Calculated properties

Calculations on the hydrogen-terminated (100) surface of Si₀.₅Ge₀.₅ in the 2×1 reconstruction, each dimer atom singly capped, following adsorption of 19.6 oxygen atoms per square nanometer (A = 1.23 nm² per surface cell) with r2SCAN+rVV10 (remark: a rebuilt layer, which a real surface needn't reach; from a provisional projection; one random arrangement of the alloy) yield an average ICOHP between added O and its bonded Si neighbors (2 in all, at least one more than 0.6 Å above it) of -8.66 eV and an ICOBI_avg(O–Si) for introduced O bound to 2 Si (the highest of them more than 0.6 Å above that O) of 0.75.

With binary-encounter-Bethe (BEB) theory on Hartree-Fock orbitals with an ωB97M-V threshold, we obtain for gaseous SnBrI3 (name: bromotriiodotin) (remark: not checked against measurements) a total electron ionization cross section at 10 eV of 0.0488 Å², a total electron ionization cross section at 12 eV of 1.54 Å², a total electron ionization cross section at 15 eV of 5.80 Å², a total electron ionization cross section at 20 eV of 11.8 Å², a total electron ionization cross section at 30 eV of 18.3 Å² and a total electron ionization cross section at 50 eV of 22.0 Å².